Simulation summary

Calculations on Al₂TeO₆ (space group P3̄1m) with SCAN yield an effective mass of electrons of 0.35 m_0.

With r2SCAN meta-GGA, we obtain for BaPbTi₂O₆ (space group Pmm2) (remark: doubtful) an effective mass of electrons of 0.76 m_0.

With HSE06 hybrid DFT, we obtain for Cs₂NaFeBr₆ (space group Fm3̄m) (remark: not the ground state; doubtful: the result may have an error that comes from the set-up or the analysis) an effective mass of electrons of 0.83 m_0.

With r2SCAN meta-GGA, we obtain for CsPbCO₃H (space group P6̄m2) (remark: doubtful) an effective mass of electrons of 0.19 m_0.